[DFT (LDA)] Sn2AuNi [P-3m1, no. 164]: minimum optical phonon frequency ω_min at the Γ point (imaginary modes negative) = 92.88 1/cm
[DFT-r2SCAN] ZnSr3O [Pm-3m, no. 221] (remark: without LO-TO splitting): highest Γ-point phonon frequency = 233 1/cm
[DFT-r2SCAN] In2Cd2Zn3S8 [F222, no. 22]: average high-frequency dielectric constant = 5.537, long-wavelength index of refraction (isotropic average) = 2.353
[DFT-PBEsol] Li5HF4 [R-3m, no. 166]: atomic volume = 8.1 Å3/atom
[r2SCAN+D3(BJ)] β-GaS [P6_3/mmc, no. 194], ε_[0001] = -1.5%, uniaxial: strain energy E_s = 0.627 meV/atom, uniaxial normal stress (compression negative) = -0.420 GPa
[DFT-HSE06] Au3KS2 [P-3m1, no. 164]: ρ = 6.548 g/cm3, average nearest-neighbour interatomic distance = 2.565 Å, lattice parameter along the a axis = 6.182 Å, unit-cell parameter c = 5.318 Å, average nearest-neighbor distance at the 18-coordinate K site = 3.970 Å
[DFT-PBEsol] GaCrCu2O4 [C2/m, no. 12]: effective mass of electrons = 0.63 m_e
[DFT-HSE06] GaTi2Ge3 [Amm2, no. 38], +1.6% isotropic strain within the (001) plane (remark: doubtful: the k-mesh, or the interpolation on it, may be too coarse): density of electronic states g(E) within roughly 0.2 eV on either side of the Fermi level = 0.252 states/eV per atom